Calculated properties

When a N-on-Al antisite in wurtzite aluminium nitride (space group P63mc, hexagonal) (N↑ − N↓ equivalent to 0 μB at q = +2 and 1 μB at q = +1) is calculated with r2SCAN (remark: the carrier changes its orbital on the way; such barriers missed their lab check, and real ones can be far lower), the height of the crossing point above the initial-state minimum in the configuration coordinate diagram, hole capture at q = +1 is 0.01 eV.